Crystal & Space group & Case & Method & Result \\
\hline
1T-TiTe$_2$ & P-3m1 & Ga$_\text{Ti}$ defect, substitution level 1/9 & r2SCAN+D3(BJ) & electronic density of states near the Fermi level (within about 0.4 eV) 0.452 states/eV per atom \\
Sc4In3N7 & Immm & Zn substituting for In (site 2 of 2), 1 in 6 & r²SCAN & lattice parameter a 3.236 Å; unit cell dimension b 4.546 Å; c 22.39 Å; mean dopant–neighbour distance over the 6 closest atoms 2.295 Å; relative change in volume per atom -1.293 % \\